| Compound | Symmetry | System | Method | Remark | Result |
|---|---|---|---|---|---|
| Al5As3S3 | Cm | temperature: 300, grain: 1 | Boltzmann equation in r²SCAN | - | BTE-calculated mean phonon thermal conductivity κ_ph at room temperature using the r²SCAN functional 20.58 W/mK; r2SCAN BTE phonon thermal conductivity κ_ph in the direction of poorest heat conduction at room temperature 18.15 W/mK; ratio of largest to smallest principal lattice thermal conductivity at room temperature from the phonon Boltzmann equation at the r²SCAN level 1.24; r2SCAN Boltzmann-equation mean phonon linewidth relative to frequency at room temperature 0.48 %; relative coherence contribution to the lattice thermal conductivity at room temperature (BTE, r2SCAN) 0.40 %; direction-averaged κ_L (r2SCAN, phonon BTE, 300 K, grain size 1 nm) 0.597 W/mK |
| Ni2(TeO3)Cl2 | P21/m | - | r²SCAN+U+rVV10 | - | four-phonon contribution to the total scattering rate of heat-carrying phonons at room temperature (BTE, r2SCAN+U) 11.0 %; phonon mean free path at 50% cumulative lattice thermal conductivity at room temperature (BTE, r2SCAN+U) 37.4 nm |
| Sb3Te2 | P-3m1 | wavelength: 633, thickness: 10 | r²SCAN+rVV10 | only rough, in a semimetal | median-to-maximum ratio of the plasma frequencies along the three principal axes 1 |
| Hf2Ag2Au | Cmcm | - | r2SCAN | - | volume 18.7 A^3/atom |
| CaMn2Ge2 | I4/mmm | (103) surface plane | r2SCAN | - | surface energy 0.99 J/m2 |
| NaCdSbS3 | C2/c | - | r²SCAN+rVV10 | - | net magnetic moment μ 0.00 μB/atom |
| MgRu2P | Cmcm | (150) surface plane | r2SCAN | - | surface energy 1.73 J/m2 |
| Zr2SnC MAX phase | P63/mmc | - | r2SCAN | - | plasma energy ħω_p (r2SCAN) 4.94 eV; line resistivity at 8 nm linewidth and 300 K (square cross-section, r2SCAN) 25.7 μΩ cm; phonon contribution to the resistivity at 77 K (Ziman formula, r2SCAN meta-GGA) 2.56 μΩ cm; Drude relaxation time at room temperature (r2SCAN) 11.7 fs; r2SCAN phonon-limited TCR at room temperature 0.384 % per K; resistivity anisotropy ρ_max/ρ_min (r2SCAN) 2.09 |
| Mg2Nb2O7 | C2/m | - | r2SCAN | - | bulk modulus B_0 110 GPa |
| BaNb5O8 | P4/m | - | r²SCAN, with independent particles | - | k (film, λ = 365 nm) 1.11; film RI at 365 nm 2.29 |
| AuSeO3 | P-1 | - | HSE06 | - | calculated minimum vertical gap between the valence and conduction bands 2.43 eV |
| Cd3ZnO4 | Pmn21 | (120) surface | r2SCAN | - | surface energy 0.98 J/m2 |
| Sr3MgTa2O9 | P-3m1 | - | r²SCAN with the gap of HSE06, with independent particles | - | maximum refractive index over all polarization directions at a wavelength of 450 nm 2.05 |
| Cu2CdGeTe3Se | Cm | - | HSE06 | - | net magnetic moment μ 0.00 μB/atom |
| KCu2H3P2O8F2 | C2/m | - | r²SCAN+U+rVV10 | the magnetic order is undecided | largest local moment 0.77 μ_B; spontaneous magnetization 0.12 T; energetic preference for ferromagnetism over the lowest-lying alternative ordering 0.0 meV per magnetic atom |
| As16S17 | P1 | (110) surface | r²SCAN+rVV10 | - | surface energy 0.15 J/m2 |
| YSbTe | Pnma | - | r²SCAN+rVV10 | - | volume 28.2 A^3/atom |
| Ho6WO12 | R-3 | - | r2SCAN | 4f moments left out | net magnetic moment μ 0.00 μB/atom |
| KNa2Sb | Fm-3m | - | r²SCAN+rVV10 | - | bulk modulus B_0 22 GPa |
| Na5SbO5 | C2/m | - | HSE06 | - | calculated minimum vertical gap between the valence and conduction bands 3.63 eV |
| Zr2PS | R3m | (0001) surface | r2SCAN | - | surface energy 1.10 J/m2 |
| La2Hf2O5S2 | I4/mmm | - | r2SCAN | - | a-axis lattice thermal conductivity at room temperature (r2SCAN, phonon BTE) 11.90 W/mK; r2SCAN lattice thermal conductivity κ_L in the b direction at room temperature from the phonon Boltzmann equation 11.90 W/mK; phonon thermal conductivity along the c axis at room temperature from r2SCAN Boltzmann transport calculations 4.86 W/mK; phonon mean free path at 50% cumulative lattice thermal conductivity at room temperature (BTE, r2SCAN) 61.2 nm; average LTC at room temperature excluding isotope scattering, from r2SCAN Boltzmann transport calculations 9.58 W/mK; r2SCAN BTE 4ph share of heat-carrying phonon scattering at room temperature 5.6 % |
| Si2Se | Ama2 | (120) surface | r2SCAN | - | surface energy 0.48 J/m2 |
| NiTa2O6 | P42/mnm | - | HSE06, on the structure from r²SCAN+U, of the electrons alone, at long wavelengths | - | optical birefringence 0.100; index of refraction 2.194 |
| Ca6In2O | Fm-3m | - | Meep, on r²SCAN | - | extinction ratio of the wire-grid polariser at a wavelength of 193 nm 5.0 dB; transmittance of the wire-grid polariser at a wavelength of 193 nm 19 % |
| La3Al2 | Imm2 | - | r2SCAN | - | theoretical density 5.34 g/cm^3; formation energy ΔE_cp relative to the most competing phases 7 meV per atom; cohesive energy 4.17 eV/atom; N(E_F) 0.56 per eV per atom |
| BaCaMgP2 | Cmc21 | - | r2SCAN | - | a-axis lattice thermal conductivity at room temperature (r2SCAN, phonon BTE) 3.64 W/mK; r2SCAN lattice thermal conductivity κ_L in the b direction at room temperature from the phonon Boltzmann equation 2.05 W/mK; phonon thermal conductivity along the c axis at room temperature from r2SCAN Boltzmann transport calculations 2.60 W/mK; phonon mean free path at 50% cumulative lattice thermal conductivity at room temperature (BTE, r2SCAN) 33.7 nm; average LTC at room temperature excluding isotope scattering, from r2SCAN Boltzmann transport calculations 2.80 W/mK; r2SCAN BTE 4ph share of heat-carrying phonon scattering at room temperature 5.3 % |
| BaCdBi2 | I4/mmm | (105) surface plane | r²SCAN+rVV10 | - | work function 3.54 eV |
| TmPdAl | Pnma | - | r2SCAN | - | volume 19.1 A^3/atom |
| AgCuCdSiS4 | I-4 | - | HSE06, with r²SCAN's spin-orbit correction | - | calculated band gap energy E_g of the photodiode material 2.09 eV |
| Sc5OsZn4 | R-3m | (0001) surface plane | r2SCAN | - | surface energy 1.55 J/m2 |
| Cu2MgSnTe4 | I-42m | temperature: 900, bands: hse06, carriers: electrons, doping: 19 | strained cells' levels (r²SCAN, without spin-orbit coupling) | - | deformation potential Ξ of the conduction band 3.4 eV |